Relaxed structures from a DFT study of a neutral S atom on Si's site in H-covered Si(001)-2×1, strained by +1.5% in its plane

They can include metastable forms and reference structures, such as a clean host or a free molecule. Learned potentials proposed many of the starting structures, and made any amorphous part.

A slab (H48SSi223), relaxed in r2SCAN+rVV10 with the first 64 atoms held:
272
Lattice="15.6054 0 0 0 15.6054 0 0 0 32.5" pbc="T T F"
H 1.144 1.951 6
H 2.758 1.951 6
H 5.045 1.951 6
H 6.659 1.951 6
H 8.946 1.951 6
H 10.56 1.951 6
H 12.848 1.951 6
H 14.462 1.951 6
H 1.144 5.852 6
H 2.758 5.852 6
H 5.045 5.852 6
H 6.659 5.852 6
H 8.946 5.852 6
H 10.56 5.852 6
H 12.848 5.852 6
H 14.462 5.852 6
H 1.144 9.753 6
H 2.758 9.753 6
H 5.045 9.753 6
H 6.659 9.753 6
H 8.946 9.753 6
H 10.56 9.753 6
H 12.848 9.753 6
H 14.462 9.753 6
H 1.144 13.655 6
H 2.758 13.655 6
H 5.045 13.655 6
H 6.659 13.655 6
H 8.946 13.655 6
H 10.56 13.655 6
H 12.848 13.655 6
H 14.462 13.655 6
Si 0 1.951 6.955
Si 3.901 1.951 6.955
Si 7.803 1.951 6.955
Si 11.704 1.951 6.955
Si 0 5.852 6.955
Si 3.901 5.852 6.955
Si 7.803 5.852 6.955
Si 11.704 5.852 6.955
Si 0 9.753 6.955
Si 3.901 9.753 6.955
Si 7.803 9.753 6.955
Si 11.704 9.753 6.955
Si 0 13.655 6.955
Si 3.901 13.655 6.955
Si 7.803 13.655 6.955
Si 11.704 13.655 6.955
Si 0 0 8.3
Si 3.901 0 8.3
Si 7.803 0 8.3
Si 11.704 0 8.3
Si 0 3.901 8.3
Si 3.901 3.901 8.3
Si 7.803 3.901 8.3
Si 11.704 3.901 8.3
Si 0 7.803 8.3
Si 3.901 7.803 8.3
Si 7.803 7.803 8.3
Si 11.704 7.803 8.3
Si 0 11.704 8.3
Si 3.901 11.704 8.3
Si 7.803 11.704 8.3
Si 11.704 11.704 8.3
Si 1.951 0 9.64
Si 5.852 0 9.646
Si 9.753 0 9.64
Si 13.655 0 9.645
Si 1.951 3.901 9.639
Si 5.852 3.901 9.646
Si 9.753 3.901 9.639
Si 13.655 3.901 9.646
Si 1.951 7.803 9.639
Si 5.852 7.803 9.646
Si 9.753 7.803 9.639
Si 13.655 7.803 9.646
Si 1.951 11.704 9.64
Si 5.852 11.704 9.646
Si 9.753 11.704 9.64
Si 13.655 11.704 9.645
Si 13.654 1.95 10.991
Si 1.951 1.95 10.98
Si 5.852 1.951 10.992
Si 9.753 1.95 10.98
Si 1.95 5.852 10.98
Si 5.852 5.852 10.992
Si 9.753 5.852 10.98
Si 13.655 5.852 10.991
Si 1.951 9.754 10.98
Si 5.852 9.753 10.992
Si 9.753 9.754 10.98
Si 13.655 9.754 10.992
Si 1.951 13.655 10.981
Si 5.852 13.655 10.992
Si 9.753 13.655 10.981
Si 13.654 13.655 10.989
Si 0.007 1.95 12.329
Si 11.697 1.95 12.329
Si 3.895 1.951 12.33
Si 7.809 1.951 12.33
Si 0.006 5.852 12.329
Si 3.894 5.852 12.329
Si 7.81 5.852 12.329
Si 11.697 5.852 12.329
Si 0.007 9.754 12.329
Si 3.895 9.753 12.33
Si 7.809 9.753 12.33
Si 11.697 9.754 12.329
Si 0.006 13.655 12.327
Si 3.895 13.654 12.331
Si 7.809 13.655 12.331
Si 11.698 13.654 12.327
Si 3.892 0 13.675
Si 7.811 0.001 13.675
Si 0.01 3.901 13.672
Si 3.891 3.902 13.673
Si 7.813 3.902 13.673
Si 11.694 3.901 13.672
Si 0.009 7.803 13.672
Si 3.89 7.802 13.673
Si 7.813 7.802 13.674
Si 11.694 7.803 13.672
Si 0.01 11.706 13.672
Si 3.892 11.703 13.675
Si 7.812 11.704 13.675
Si 11.694 11.705 13.672
Si 0.01 15.604 13.672
Si 11.693 15.603 13.672
Si 5.852 0.001 14.999
Si 9.753 -0.001 15.039
Si 13.654 -0.001 14.993
Si 1.949 3.9 15.038
Si 5.852 3.902 14.994
Si 9.754 3.9 15.038
Si 13.655 3.901 14.993
Si 1.949 7.804 15.038
Si 5.852 7.802 14.994
Si 9.754 7.804 15.039
Si 13.654 7.803 14.993
Si 1.95 11.706 15.037
Si 5.852 11.702 14.999
Si 9.753 11.705 15.039
Si 13.655 11.705 14.993
Si 1.95 15.604 15.038
Si 13.654 1.95 16.326
Si 5.852 1.955 16.333
Si 5.852 5.852 16.328
Si 13.654 5.852 16.327
Si 5.852 9.749 16.333
Si 13.654 9.754 16.326
Si 5.852 13.655 16.333
Si 13.654 13.654 16.328
Si 1.947 1.949 16.391
Si 9.756 1.95 16.392
Si 1.947 5.852 16.389
Si 9.756 5.852 16.391
Si 1.946 9.755 16.39
Si 9.756 9.755 16.391
Si 1.954 13.654 16.394
Si 9.75 13.655 16.395
Si 15.568 1.949 17.701
Si 3.935 1.953 17.705
Si 7.768 1.952 17.707
Si 11.74 1.95 17.703
Si 3.931 5.853 17.698
Si 7.772 5.851 17.7
Si 11.739 5.852 17.704
Si 15.569 5.852 17.703
Si 7.768 9.75 17.706
Si 3.934 9.753 17.704
Si 11.74 9.754 17.703
Si 15.568 9.754 17.702
Si 3.939 13.655 17.712
Si 7.766 13.654 17.712
Si 11.736 13.655 17.703
Si 15.573 13.653 17.702
Si 11.753 0 19.046
Si 3.935 3.907 19.043
Si 7.765 3.907 19.047
Si 11.756 3.9 19.047
Si 15.55 3.899 19.045
Si 3.935 7.799 19.042
Si 7.767 7.796 19.046
Si 11.757 7.803 19.047
Si 15.551 7.804 19.045
Si 11.751 11.705 19.046
Si 15.557 11.704 19.045
Si 15.559 15.604 19.045
Si 3.953 0.006 19.054
Si 7.755 0.005 19.054
Si 3.951 11.699 19.054
Si 7.752 11.698 19.054
Si 1.951 0.001 20.286
Si 9.756 0.002 20.288
Si 1.939 3.899 20.285
Si 9.761 3.901 20.289
Si 1.941 7.804 20.285
Si 9.762 7.803 20.29
Si 1.949 11.702 20.287
Si 9.754 11.702 20.287
Si 5.848 3.817 20.428
Si 5.848 7.889 20.424
Si 5.854 0.013 20.5
Si 13.654 3.902 20.496
Si 13.654 7.801 20.495
Si 5.851 11.691 20.5
Si 13.655 11.706 20.486
Si 13.656 15.603 20.485
Si 1.949 1.95 21.593
Si 9.757 1.951 21.595
Si 1.92 5.851 21.576
Si 9.781 5.852 21.585
Si 1.949 9.752 21.593
Si 9.757 9.753 21.595
Si 1.951 13.654 21.586
Si 9.754 13.655 21.587
Si 13.657 1.944 21.868
Si 5.854 1.96 21.903
S 5.843 5.851 21.865
Si 13.655 5.851 21.885
Si 5.853 9.745 21.902
Si 13.656 9.759 21.868
Si 5.853 13.655 21.879
Si 13.656 13.654 21.873
Si 0.116 1.944 23.084
Si 11.593 1.943 23.084
Si 3.774 1.95 23.096
Si 7.934 1.953 23.101
Si 8.048 5.849 23.129
Si 0.119 5.852 23.084
Si 3.662 5.851 23.109
Si 11.589 5.851 23.088
Si 0.115 9.76 23.084
Si 3.774 9.753 23.097
Si 7.933 9.751 23.099
Si 11.592 9.759 23.084
Si 0.122 13.654 23.081
Si 3.778 13.654 23.083
Si 7.928 13.654 23.084
Si 11.583 13.654 23.081
Si 0.732 3.894 24.281
Si 3.14 3.893 24.297
Si 8.576 3.89 24.308
Si 10.984 3.891 24.284
Si 0.73 7.809 24.28
Si 3.14 7.809 24.296
Si 8.572 7.812 24.306
Si 10.98 7.811 24.284
Si 0.742 11.708 24.281
Si 3.153 11.709 24.284
Si 8.553 11.709 24.285
Si 10.964 11.707 24.281
Si 0.742 15.601 24.281
Si 3.153 15.599 24.284
Si 8.553 15.6 24.285
Si 10.965 15.6 24.281
H 0.216 3.901 25.683
H 3.666 3.92 25.693
H 8.054 3.909 25.707
H 11.505 3.897 25.685
H 0.215 7.801 25.682
H 3.666 7.782 25.693
H 8.05 7.793 25.704
H 11.499 7.806 25.685
H 0.225 11.708 25.682
H 3.668 11.709 25.686
H 8.037 11.71 25.686
H 11.48 11.709 25.683
H 0.226 15.601 25.683
H 3.669 15.599 25.685
H 8.039 15.598 25.687
H 11.481 15.599 25.682

A slab (H48SSi223), relaxed in r2SCAN+rVV10 with the first 64 atoms held:
272
Lattice="15.6054 0 0 0 15.6054 0 0 0 32.5" pbc="T T F"
H 1.144 1.951 6
H 2.758 1.951 6
H 5.045 1.951 6
H 6.659 1.951 6
H 8.946 1.951 6
H 10.56 1.951 6
H 12.848 1.951 6
H 14.462 1.951 6
H 1.144 5.852 6
H 2.758 5.852 6
H 5.045 5.852 6
H 6.659 5.852 6
H 8.946 5.852 6
H 10.56 5.852 6
H 12.848 5.852 6
H 14.462 5.852 6
H 1.144 9.753 6
H 2.758 9.753 6
H 5.045 9.753 6
H 6.659 9.753 6
H 8.946 9.753 6
H 10.56 9.753 6
H 12.848 9.753 6
H 14.462 9.753 6
H 1.144 13.655 6
H 2.758 13.655 6
H 5.045 13.655 6
H 6.659 13.655 6
H 8.946 13.655 6
H 10.56 13.655 6
H 12.848 13.655 6
H 14.462 13.655 6
Si 0 1.951 6.955
Si 3.901 1.951 6.955
Si 7.803 1.951 6.955
Si 11.704 1.951 6.955
Si 0 5.852 6.955
Si 3.901 5.852 6.955
Si 7.803 5.852 6.955
Si 11.704 5.852 6.955
Si 0 9.753 6.955
Si 3.901 9.753 6.955
Si 7.803 9.753 6.955
Si 11.704 9.753 6.955
Si 0 13.655 6.955
Si 3.901 13.655 6.955
Si 7.803 13.655 6.955
Si 11.704 13.655 6.955
Si 0 0 8.3
Si 3.901 0 8.3
Si 7.803 0 8.3
Si 11.704 0 8.3
Si 0 3.901 8.3
Si 3.901 3.901 8.3
Si 7.803 3.901 8.3
Si 11.704 3.901 8.3
Si 0 7.803 8.3
Si 3.901 7.803 8.3
Si 7.803 7.803 8.3
Si 11.704 7.803 8.3
Si 0 11.704 8.3
Si 3.901 11.704 8.3
Si 7.803 11.704 8.3
Si 11.704 11.704 8.3
Si 1.951 -0.001 9.64
Si 5.853 0 9.646
Si 9.753 0 9.639
Si 13.653 0 9.645
Si 1.951 3.901 9.64
Si 5.853 3.901 9.645
Si 9.753 3.901 9.639
Si 13.654 3.901 9.646
Si 1.951 7.803 9.64
Si 5.853 7.803 9.645
Si 9.753 7.803 9.639
Si 13.654 7.803 9.646
Si 1.951 11.705 9.64
Si 5.853 11.704 9.646
Si 9.753 11.704 9.639
Si 13.653 11.705 9.645
Si 1.951 1.95 10.981
Si 13.653 1.949 10.991
Si 5.855 1.95 10.991
Si 9.754 1.95 10.979
Si 1.951 5.852 10.98
Si 5.854 5.852 10.991
Si 9.754 5.852 10.979
Si 13.653 5.852 10.991
Si 1.952 9.754 10.981
Si 5.855 9.753 10.991
Si 9.754 9.754 10.979
Si 13.653 9.755 10.991
Si 1.951 13.655 10.984
Si 5.855 13.655 10.992
Si 9.752 13.655 10.978
Si 13.649 13.655 10.992
Si 0.006 1.948 12.328
Si 3.898 1.95 12.328
Si 7.812 1.95 12.33
Si 11.695 1.95 12.329
Si 0.005 5.852 12.328
Si 3.896 5.852 12.328
Si 7.812 5.852 12.329
Si 11.695 5.852 12.329
Si 0.006 9.756 12.328
Si 3.898 9.754 12.328
Si 7.812 9.754 12.33
Si 11.695 9.754 12.329
Si 0.001 13.655 12.326
Si 3.899 13.655 12.331
Si 7.812 13.655 12.332
Si 11.69 13.655 12.332
Si 3.899 0.001 13.674
Si 7.817 0 13.676
Si 11.686 0.001 13.676
Si 0.005 3.9 13.669
Si 3.894 3.901 13.67
Si 7.817 3.901 13.673
Si 11.691 3.901 13.672
Si 0.005 7.805 13.669
Si 3.894 7.804 13.67
Si 7.817 7.803 13.673
Si 11.691 7.804 13.672
Si 0.006 11.708 13.672
Si 3.9 11.703 13.674
Si 7.818 11.703 13.676
Si 11.687 11.704 13.676
Si 0.005 15.602 13.672
Si 5.862 0.001 15.001
Si 13.647 -0.001 14.993
Si 1.949 3.897 15.028
Si 5.856 3.9 14.992
Si 9.755 3.901 15.044
Si 13.651 3.901 14.993
Si 1.949 7.807 15.027
Si 5.856 7.804 14.992
Si 9.754 7.803 15.044
Si 13.65 7.803 14.993
Si 1.953 11.711 15.028
Si 5.862 11.703 15
Si 13.647 11.705 14.993
Si 1.953 15.598 15.029
Si 9.75 0.005 15.052
Si 9.751 11.7 15.053
Si 13.638 1.95 16.326
Si 5.862 1.955 16.334
Si 5.858 5.852 16.323
Si 13.646 5.852 16.326
Si 5.863 9.749 16.334
Si 13.638 9.754 16.326
Si 5.87 13.655 16.336
Si 13.657 13.655 16.328
Si 1.941 1.942 16.374
Si 9.75 1.96 16.411
Si 1.94 5.852 16.371
Si 9.761 5.852 16.396
Si 9.75 9.744 16.411
Si 1.941 9.762 16.374
Si 1.971 13.654 16.392
Si 9.761 13.655 16.402
Si 3.929 1.932 17.679
Si 15.561 1.939 17.682
Si 7.765 1.967 17.736
Si 11.733 1.962 17.724
Si 3.927 5.852 17.671
Si 7.775 5.852 17.703
Si 11.739 5.852 17.718
Si 15.566 5.852 17.689
Si 7.765 9.736 17.736
Si 11.733 9.742 17.724
Si 3.929 9.772 17.679
Si 15.562 9.765 17.683
Si 3.96 13.655 17.716
Si 7.782 13.655 17.72
Si 11.746 13.655 17.713
Si 15.586 13.654 17.687
Si 3.903 3.892 18.994
Si 15.527 3.888 19.015
Si 3.905 7.813 18.994
Si 15.529 7.816 19.015
Si 15.574 11.71 19.031
Si 15.575 15.598 19.031
Si 3.978 0.007 19.057
Si 7.779 0.007 19.064
Si 11.766 0.004 19.056
Si 7.77 3.936 19.085
Si 11.734 3.914 19.077
Si 7.771 7.767 19.085
Si 11.735 7.791 19.077
Si 3.977 11.697 19.057
Si 7.778 11.697 19.064
Si 11.765 11.702 19.056
Si 1.916 3.876 20.239
Si 1.918 7.827 20.239
Si 9.775 0.013 20.309
Si 1.967 11.708 20.274
Si 9.775 11.692 20.309
Si 1.968 15.601 20.273
Si 5.785 3.858 20.41
Si 9.755 3.945 20.364
Si 5.786 7.846 20.41
Si 9.756 7.76 20.363
Si 5.887 0.028 20.51
Si 13.658 3.904 20.493
Si 13.658 7.801 20.494
Si 5.886 11.676 20.511
Si 13.684 11.711 20.48
Si 13.684 15.599 20.48
Si 1.852 5.852 21.478
Si 1.973 1.945 21.572
Si 9.789 1.965 21.62
Si 9.79 9.74 21.62
Si 1.974 9.758 21.572
Si 1.974 13.654 21.583
Si 9.777 13.655 21.594
S 5.612 5.851 21.681
Si 9.746 5.853 21.75
Si 13.694 1.94 21.858
Si 5.913 1.994 21.924
Si 13.665 5.852 21.882
Si 5.913 9.709 21.925
Si 13.694 9.765 21.858
Si 5.887 13.655 21.888
Si 13.68 13.655 21.872
Si 3.653 5.853 22.908
Si 0.156 1.95 23.076
Si 3.812 1.941 23.061
Si 11.651 1.939 23.086
Si 0.126 5.852 23.056
Si 11.648 5.852 23.137
Si 0.156 9.755 23.075
Si 3.813 9.763 23.063
Si 11.651 9.765 23.085
Si 0.148 13.655 23.08
Si 3.806 13.655 23.077
Si 7.959 13.655 23.1
Si 11.611 13.655 23.083
Si 8.001 2.005 23.16
Si 8.001 9.699 23.16
Si 8.063 5.853 23.373
Si 0.796 3.915 24.245
Si 3.213 3.918 24.196
Si 0.794 7.79 24.245
Si 3.212 7.786 24.197
Si 0.773 0.001 24.277
Si 3.184 0 24.275
Si 8.586 0.003 24.293
Si 11.133 3.865 24.341
Si 11.133 7.84 24.341
Si 0.774 11.704 24.276
Si 3.184 11.705 24.276
Si 8.586 11.702 24.293
Si 11.001 11.707 24.282
Si 11.001 15.602 24.282
Si 8.739 3.89 24.442
Si 8.74 7.815 24.443
H 3.781 4.04 25.57
H 3.781 7.663 25.571
H 0.261 0.005 25.679
H 3.709 0.011 25.673
H 11.75 3.833 25.701
H 0.327 3.931 25.663
H 0.324 7.774 25.662
H 11.752 7.872 25.701
H 0.261 11.699 25.679
H 3.709 11.694 25.674
H 8.087 11.721 25.7
H 11.521 11.716 25.683
H 8.087 15.589 25.7
H 11.521 15.594 25.683
H 8.264 3.768 25.853
H 8.264 7.937 25.854

A slab (H48SSi223), relaxed in r2SCAN+rVV10 with the first 64 atoms held:
272
Lattice="15.6054 0 0 0 15.6054 0 0 0 32.5" pbc="T T F"
H 1.144 1.951 6
H 2.758 1.951 6
H 5.045 1.951 6
H 6.659 1.951 6
H 8.946 1.951 6
H 10.56 1.951 6
H 12.848 1.951 6
H 14.462 1.951 6
H 1.144 5.852 6
H 2.758 5.852 6
H 5.045 5.852 6
H 6.659 5.852 6
H 8.946 5.852 6
H 10.56 5.852 6
H 12.848 5.852 6
H 14.462 5.852 6
H 1.144 9.753 6
H 2.758 9.753 6
H 5.045 9.753 6
H 6.659 9.753 6
H 8.946 9.753 6
H 10.56 9.753 6
H 12.848 9.753 6
H 14.462 9.753 6
H 1.144 13.655 6
H 2.758 13.655 6
H 5.045 13.655 6
H 6.659 13.655 6
H 8.946 13.655 6
H 10.56 13.655 6
H 12.848 13.655 6
H 14.462 13.655 6
Si 0 1.951 6.955
Si 3.901 1.951 6.955
Si 7.803 1.951 6.955
Si 11.704 1.951 6.955
Si 0 5.852 6.955
Si 3.901 5.852 6.955
Si 7.803 5.852 6.955
Si 11.704 5.852 6.955
Si 0 9.753 6.955
Si 3.901 9.753 6.955
Si 7.803 9.753 6.955
Si 11.704 9.753 6.955
Si 0 13.655 6.955
Si 3.901 13.655 6.955
Si 7.803 13.655 6.955
Si 11.704 13.655 6.955
Si 0 0 8.3
Si 3.901 0 8.3
Si 7.803 0 8.3
Si 11.704 0 8.3
Si 0 3.901 8.3
Si 3.901 3.901 8.3
Si 7.803 3.901 8.3
Si 11.704 3.901 8.3
Si 0 7.803 8.3
Si 3.901 7.803 8.3
Si 7.803 7.803 8.3
Si 11.704 7.803 8.3
Si 0 11.704 8.3
Si 3.901 11.704 8.3
Si 7.803 11.704 8.3
Si 11.704 11.704 8.3
Si 1.951 0.001 9.64
Si 5.852 0 9.645
Si 9.753 0 9.639
Si 13.654 0.001 9.645
Si 1.951 3.902 9.639
Si 5.852 3.902 9.645
Si 9.753 3.902 9.639
Si 13.654 3.902 9.645
Si 1.951 7.802 9.639
Si 5.852 7.802 9.645
Si 9.753 7.802 9.639
Si 13.654 7.802 9.645
Si 1.951 11.703 9.64
Si 5.852 11.703 9.646
Si 9.753 11.704 9.639
Si 13.654 11.704 9.645
Si 1.951 1.953 10.981
Si 5.853 1.952 10.991
Si 9.753 1.952 10.98
Si 13.654 1.952 10.991
Si 1.951 5.852 10.981
Si 5.853 5.852 10.991
Si 9.753 5.852 10.98
Si 13.654 5.852 10.991
Si 1.951 9.751 10.981
Si 5.853 9.752 10.991
Si 9.753 9.752 10.98
Si 13.654 9.752 10.991
Si 1.951 13.655 10.979
Si 5.853 13.655 10.99
Si 9.753 13.655 10.979
Si 13.654 13.655 10.99
Si 0.005 1.953 12.329
Si 3.896 1.954 12.329
Si 7.81 1.952 12.329
Si 11.696 1.953 12.329
Si 0.006 5.852 12.33
Si 3.896 5.852 12.33
Si 7.81 5.852 12.329
Si 11.697 5.852 12.329
Si 0.005 9.75 12.329
Si 3.896 9.751 12.329
Si 7.81 9.751 12.329
Si 11.696 9.752 12.329
Si 0.006 13.654 12.326
Si 3.896 13.655 12.326
Si 7.81 13.654 12.328
Si 11.696 13.655 12.328
Si 0.008 0.001 13.668
Si 3.893 0.002 13.668
Si 7.814 0.001 13.671
Si 11.693 0.001 13.671
Si 0.007 3.903 13.676
Si 3.895 3.904 13.676
Si 7.814 3.903 13.675
Si 11.693 3.903 13.675
Si 0.007 7.8 13.676
Si 3.895 7.801 13.676
Si 7.814 7.801 13.675
Si 11.693 7.801 13.675
Si 0.008 11.702 13.668
Si 3.894 11.703 13.668
Si 7.814 11.703 13.671
Si 11.693 11.703 13.671
Si 1.95 -0.001 15.029
Si 5.853 0.003 14.99
Si 9.753 0.001 15.038
Si 13.653 0.002 14.99
Si 1.951 3.902 15.036
Si 5.856 3.904 14.999
Si 9.753 3.902 15.042
Si 13.65 3.904 14.999
Si 1.95 7.802 15.036
Si 5.856 7.801 15
Si 9.753 7.802 15.042
Si 13.651 7.801 14.999
Si 1.951 11.705 15.03
Si 5.853 11.702 14.99
Si 9.753 11.703 15.038
Si 13.654 11.702 14.99
Si 5.856 1.951 16.33
Si 13.652 1.951 16.33
Si 5.861 5.852 16.34
Si 13.646 5.852 16.34
Si 5.855 9.753 16.33
Si 13.651 9.753 16.33
Si 5.85 13.655 16.318
Si 13.657 13.655 16.318
Si 1.951 1.948 16.382
Si 9.754 1.952 16.393
Si 1.951 5.852 16.388
Si 9.753 5.852 16.398
Si 1.951 9.756 16.382
Si 9.753 9.752 16.394
Si 1.951 13.655 16.382
Si 9.753 13.655 16.389
Si 3.933 1.945 17.692
Si 15.574 1.945 17.692
Si 7.777 1.953 17.708
Si 11.73 1.953 17.708
Si 3.936 5.852 17.699
Si 7.778 5.852 17.721
Si 11.728 5.852 17.721
Si 15.571 5.852 17.699
Si 3.933 9.759 17.692
Si 7.777 9.751 17.708
Si 11.73 9.75 17.708
Si 15.573 9.759 17.692
Si 3.935 13.654 17.691
Si 7.762 13.655 17.692
Si 11.744 13.654 17.692
Si 15.572 13.655 17.691
Si 3.943 3.895 19.031
Si 15.563 3.895 19.031
Si 3.944 7.809 19.031
Si 15.564 7.809 19.031
Si 3.949 11.708 19.036
Si 7.752 11.71 19.04
Si 11.755 11.709 19.04
Si 15.559 11.708 19.036
Si 3.948 15.601 19.036
Si 7.752 15.6 19.04
Si 11.755 15.599 19.04
Si 15.558 15.602 19.036
Si 7.761 3.898 19.06
Si 11.745 3.898 19.06
Si 7.762 7.807 19.061
Si 11.745 7.806 19.061
Si 9.754 3.728 20.282
Si 1.95 3.896 20.273
Si 1.951 7.808 20.273
Si 9.753 7.978 20.281
Si 1.951 11.708 20.273
Si 9.753 11.75 20.264
Si 1.95 15.601 20.273
Si 9.754 15.561 20.265
Si 5.842 3.883 20.467
Si 13.664 3.884 20.468
Si 5.844 7.819 20.468
Si 13.664 7.82 20.467
Si 5.848 11.713 20.479
Si 13.659 11.713 20.479
Si 5.848 15.596 20.479
Si 13.659 15.596 20.479
S 9.753 5.846 21.467
Si 1.951 1.946 21.574
Si 9.753 1.853 21.586
Si 1.95 5.852 21.567
Si 1.951 9.758 21.574
Si 9.754 9.852 21.586
Si 1.951 13.654 21.579
Si 9.753 13.655 21.581
Si 5.851 5.851 21.804
Si 13.656 5.851 21.804
Si 5.847 1.938 21.859
Si 13.66 1.939 21.859
Si 5.847 9.765 21.859
Si 13.66 9.765 21.859
Si 5.853 13.654 21.872
Si 13.654 13.654 21.872
Si 7.948 5.849 22.971
Si 11.559 5.85 22.971
Si 0.123 1.945 23.071
Si 3.778 1.945 23.071
Si 7.922 1.91 23.055
Si 11.584 1.91 23.055
Si 0.111 5.852 23.067
Si 3.79 5.852 23.067
Si 0.124 9.758 23.071
Si 3.778 9.759 23.071
Si 7.923 9.793 23.054
Si 11.584 9.793 23.054
Si 0.123 13.654 23.075
Si 3.779 13.654 23.075
Si 7.928 13.654 23.075
Si 11.579 13.654 23.075
Si 8.564 3.896 24.139
Si 10.943 3.896 24.139
Si 8.564 7.805 24.136
Si 10.942 7.806 24.136
Si 0.742 3.901 24.26
Si 3.158 3.901 24.26
Si 0.743 7.802 24.26
Si 3.159 7.803 24.26
Si 0.745 11.705 24.273
Si 3.157 11.706 24.273
Si 8.549 11.716 24.277
Si 10.958 11.716 24.277
Si 0.745 15.603 24.273
Si 3.156 15.604 24.273
Si 8.549 15.591 24.277
Si 10.958 15.592 24.277
H 8.01 4.029 25.521
H 11.498 4.03 25.52
H 8.01 7.671 25.517
H 11.497 7.671 25.517
H 0.227 0.002 25.674
H 3.674 0.002 25.674
H 0.234 3.906 25.664
H 3.666 3.906 25.665
H 0.235 7.797 25.665
H 3.667 7.798 25.664
H 0.228 11.701 25.674
H 3.675 11.701 25.674
H 8.026 11.711 25.676
H 11.481 11.711 25.676
H 8.026 15.598 25.676
H 11.481 15.597 25.676
